A scandium-for-zirconium substitution (ScZr) in m-zirconium oxide (charge 0, spin 1/2, about C1 symmetry, nucleus: Zr with 7 O at 2.05 to 2.26 Å, 2.26 Å from the atom with the most spin) was studied in r2SCAN on HSE06 geometries (remark: a lower, rearranged state exists; the isotropic part lacks core polarization; in a test radical the isotropic part was over 25% off the all-electron value), where its anisotropic component (A∥ − A_iso)/2 of the ⁹¹Zr hyperfine tensor equals 0.49 MHz.